Computed values

InGaZnO4 (amorphous, low density, 5.24 g/cm³), O atom (bonded to 2 Ga and 1 Zn; 3.53 Å from the defect) at interstitial H (charge -1; as a hydroxyl; nearest metals Ga at 2.4 Å, Zn at 2.5 Å, Zn at 2.5 Å, In at 2.6 Å and In at 3.1 Å)
functional: HSE06 on r²SCAN geometries
remark: such values missed their lab check; a learned potential made the glass; metals trap two of the electrons, and in HSE06 such forms are almost never as stable as charge +1; includes a lasting rearrangement of the glass
C_Q(¹⁷O): 4.63 MHz

TiCp2Cl2 adsorbed on α-cristobalite SiO2(101) with 4.9 single silanols per nm², non-dissociative adsorption, θ = 0.61 nm⁻²
functional: r²SCAN+rVV10
deformation energy of the substrate: 0.21 eV
deformation energy of the adsorbate: 0.04 eV
interaction energy of the deformed adsorbate and surface: -1.20 eV
change in nonlocal dispersion energy on adsorption: -0.41 eV